B20 CoSi (space group P213) (-2.4% uniaxial strain along [110]) was studied in PBEsol+DMFT, where its largest lasting moment of a d shell in the paramagnet equals 0.068 μB, its largest instantaneous moment of a d shell equals 1.311 μB and its mass enhancement of the quasiparticles equals 1.268.